| compound | space group | system | functional | remark | result |
|---|---|---|---|---|---|
| Sn2SSe3 | Pmn21, No. 31 | 2D sheet, thickness 1 layer | PBEsol+D3 | doubtful: it includes the strain energy of another functional's geometry | ΔEf -0.31 eV/atom |
| Ca5Se4Te | I4/m | - | PBEsol | - | V/N 26.4 A^3/atom |
| FePdNi4 | C2/m | - | EAM (force field) | - | V/N 11.8 A^3/atom |
| B5P2As2Sb | R3m, No. 160 | neutral interstitial H, periodic cell with 30 atoms | HSE06 | - | calculated maximum gap around the Fermi energy 0.207 eV; calculated energy of the lowest unoccupied state relative to the highest occupied state 0.000 eV |
| CdAt2 | - | sheet | TPSS | - | E_vac − E_VBM 5.85 eV |
| Hf2Sn2S7Se | P3m1, No. 156 | neutral vacant Sn site (next to 3 S and 3 Se), 36-atom cell, μi = μi(pure element) | r2SCAN+D3(BJ) | - | defect formation enthalpy ΔHf 3.00 eV |
| PtCu3Al4 | Im-3m, No. 229 | - | PBEsol | doubtful: two programs disagree under PBEsol | index of refraction n for 193 nm light 1.427 |
| MgZnSSe | Cm, No. 8 | substitutional Cu impurity at the Zn site (next to 1 S and 3 Se), 1 out of 8 | PBEsol | - | calculated maximum gap around the Fermi energy 1.465 eV; calculated energy of the lowest unoccupied state relative to the highest occupied state 0.000 eV |
| InAl2P2Sb | I-4m2 | (100) surface, 4.1 Å film | LDA | - | E_vac − E_VBM 5.05 eV |
| Cu2GeS3 (copper germanium sulphide) | Imm2, No. 44 | (010) surface, film thickness 22.1 Å | SG4 | - | work function φ 4.64 eV |
| Hf2Ta2SSe7 | P3m1, No. 156 | substitutional Sc impurity at the Ta site (next to 3 S and 3 Se), 1 out of 6 | rVV10 | - | density of electronic states g(E) within roughly 0.4 eV on either side of the Fermi level 0.353 states/eV per atom |
| MgWO4 (magnesium wolframate) | C2/c, No. 15 | 2D sheet, layer count 2 | r2SCAN+D3(BJ) | - | reciprocal of the direction-averaged inverse hole effective mass 1.034 m0 |